First-principles data

compound, symmetry, case, theory, result
TaCrTe4, P2/m, -1% uniaxial strain along [010], rev-vdW-DF2, lattice constant a 6.422 Å; lattice constant b 3.693 Å; lattice constant c 6.721 Å; density 7.743 g/cm³; mean distance to the nearest neighbour 2.725 Å; shortest distance from Ta to its first shell of neighbours 2.774 Å
V6Cu2CO, P4/mmm, +1.5% biaxial strain in the (001) plane, PET-OMAD-S (machine-learned potential), "energy relative to the unstrained cell 6.432 meV/atom; mean in-plane stress, positive in tension 5.802 GPa"
Na2CoSnO4, C2/m, +1% biaxial strain in the (001) plane, r2SCAN meta-GGA, mean electron effective mass 0.49 m_e
W2MoO9, Cmmm, +1% biaxial strain in the (010) plane, vdW-DF-cx, "energy relative to the unstrained cell 4.440 meV/atom; mean in-plane stress, positive in tension 4.603 GPa"